Simulation summary

When the point defect Mn(i) in β-carborundum (defect charge +1, concentration 1e20 cm⁻³, carrier-phonon scattering not included) is calculated with PBEsol (partly with r2SCAN force constants) + T-matrix and Boltzmann transport (remark: the same calculation in r2SCAN missed its lab check on dopants that give free carriers; the defect's scattering is probably a little low; may not be converged in the phonon mesh), the kL (T = 300 K, boundary scattering length 20 nm) is 28.8 W/(m K), the kL (T = 300 K, boundary scattering length 100 nm) is 64.9 W/(m K) and the kL (T = 300 K, boundary scattering length 1000 nm) is 123 W/(m K).